Calculated properties

compound; symmetry; system; theory; result
Ce1 I6 Na3; C2; -; HSE06; calculated Eg 4.30 eV
H3 In2 O9 P3; P63/m; temperature: 300 K; r²SCAN; "lattice thermal conductivity 2.3 W/m-K; lattice contribution to thermal conductivity in the isotopically pure limit 2.3 W/m-K; κ_lat (grain size 100 nm) 1.7 W/m-K; lattice thermal diffusivity 1.3 mm²/s; heat-capacity-weighted anharmonic linewidth-to-frequency ratio in percent 3.4"